Within r2SCAN+rVV10 shifted to the HSE06 gap, AgCuRb4P2 (C2/m) is found to have a refractive index for 589 nm light polarised parallel to the b-axis of 2.46, a refractive index at 589 nm for light polarized almost perpendicular to the bc plane of 2.95 and a n(589 nm) at 3° from c of 3.17. C8H6Cl2O2 (P-1) was studied in r2SCAN+rVV10 shifted to the HSE06 gap, where its real part of the refractive index at 589 nm with the electric field 24° off the a axis equals 1.56, its real part of the refractive index at 589 nm with the electric field 45° off the b axis equals 1.88 and its n(589 nm) at 40° from c equals 2.02.